Simulation summary

MACE-MPA-0 (machine-learned potential) predicts that AgFePd3 (space group Cmcm, No. 63) has a mean atomic volume of 15.3 A^3/atom.